## LiNd<sub>2</sub>O<sub>3</sub>H in Immm, orthorhombic, (010) surface, 5.5 Å thin film
DFT (PBEsol) results
work function Φ: 2.70 eV

## niobium molybdenum telluride (Nb<sub>2</sub>MoTe<sub>6</sub>) in C2/m, monoclinic, 2D slab, layer number N = 1
rev-vdW-DF2 results
work function Φ: 4.99 eV

## nickel iron selenide (NiFe<sub>2</sub>Se<sub>4</sub>) in C2/m, monoclinic, (001) surface, 5.2 Å thin film
DFT-LDA results
work function Φ: 4.87 eV

## Ta<sub>2</sub>TiSiC<sub>4</sub> in P3m1, trigonal, (11-20) surface, 8.2 Å thin film
DFT (PBEsol) results
work function Φ: 3.94 eV